First-principles data

crystal & space group & functional & calculated energy gap [eV] \\
\hline
Na2Ba4Sn7Sb2O24 & P-1 & DFT-HSE06 & 3.81 \\
MgInAlS4 & I-4 & G0W0 with spin-orbit coupling & 4.35 \\